Simulation summary

[DFT (r2SCAN)] TiNbMn2 (space group Fm-3m): N(E_F) = 0.48 per eV per atom
[DFT (r2SCAN)] LaYPt₂Ge₄ (space group Immm, no. 71): N(E_F) = 0.31 per eV per atom